Computed values

Q: What does harmonic transition-state theory on rev-vdW-DF2 give for the reaction Ir(acac)3* → Ir(CH3C(O)CC(CH3)O)(acac)2* + H* on Ir(211) precovered with 4.4 Al per nm² (1.82 nm² cell, acac: acetylacetonate) (remark: this method missed its lab check on clean surfaces' barriers; may be too fast, as any rise to the separated fragments isn't counted)?
A: The 200 °C forward rate constant, log10(k/s⁻¹) is 12.0, the 300 °C forward rate constant, log10(k/s⁻¹) is 12.4, the 400 °C forward rate constant, log10(k/s⁻¹) is 12.7 and the common logarithm of the reaction probability per molecule striking the surface from the gas at 300 °C is 0.0.

Q: What does r2SCAN+rVV10 give for a 2-atom Nb cluster on Mo(110) (lowest flat-lying form)?
A: The r_min(Nb-Nb) within the cluster is 2.61 Å, the shortest distance to a surface Mo atom is 2.50 Å, the Bader charge transfer from the cluster to the support (positive when the cluster loses electrons) is 0.47 e, the net spin magnetization of the cluster by Hirshfeld partitioning is 0.0 μB and the cluster–support adhesion energy, E_adh (gas-phase cluster fixed in the adsorbed geometry as reference, positive for binding) is 10.30 eV.

Q: What does transition-state theory with Eckart tunneling on PW6B95-D3(BJ)//ωB97X-D3(BJ) give for the gas-phase insertion Pt(MeCp)(CH3)3 + GeH2 → Pt(GeH2CH3)(MeCp)(CH3)2 (remark: the same calculation in ωB97M-V missed its lab check on rates; part of the path wasn't followed, so the barrier may be higher; overstated, as the saddle lies below the reactants; may be far slower at low pressure)?
A: The base-10 logarithm of the limiting high-pressure rate constant k_∞ in cm³ molecule⁻¹ s⁻¹ at 100 °C is -12.9, the base-10 logarithm of the limiting high-pressure rate constant k_∞ in cm³ molecule⁻¹ s⁻¹ at 200 °C is -13.2, the base-10 logarithm of the limiting high-pressure rate constant k_∞ in cm³ molecule⁻¹ s⁻¹ at 300 °C is -13.3 and the base-10 logarithm of the limiting high-pressure rate constant k_∞ in cm³ molecule⁻¹ s⁻¹ at 400 °C is -13.4.

Task: estimate the detailed balance with unit sticking on rev-vdW-DF2 result for cyclo[CH(SiH3)CHCHCHCH] adsorbed on Ni/Si-terminated NiSi(010) (axes b < a < c) (remark: this method missed its lab check on binding energies).
Answer: log10(k_d/s⁻¹) for desorption at 200 °C -8.3, log10(k_d/s⁻¹) for desorption at 300 °C -3.3 and log10(k_d/s⁻¹) for desorption at 400 °C 0.2